Computed values

r²SCAN+U gives cubic CsNiPO4·6H2O (#216) a fractional change in magnetic moment per fractional change in volume of -0.02 and a modulus of hydrostatic compression of 52.4 GPa.